First-principles data

formula; space group; system; theory; result
WC-type NbN; P-6m2; -1.6% biaxial strain in the (0001) plane; PW91; DOS within ~0.2 eV of EF 0.104 states/eV per atom
ordered FeNi2Ge0.5Si0.5; P4/mmm; -; LDA; formation energy -0.28 eV/atom
BiLi2NbO6; R3; -; PBE; volume per atom 12.3 Å³/atom
ordered Sn0.25Ge0.75S0.5Se0.5; Imm2; -; HSE03; calculated energy gap 0.73 eV
CNTaZr; P4/mmm; -; r2SCAN; Debye characteristic temperature from elastic data 614.0 K
K2WCuF6; Fm-3m; -; PBEsol; max. atomic spin moment ms 2.316 μ_B
LaRh3B; Pm-3m; -; PBEsol; DOS within ~0.2 eV of EF 0.716 states/eV per atom
ordered NbAs0.5P0.5; Imm2; -; PBE; formation energy -0.87 eV/atom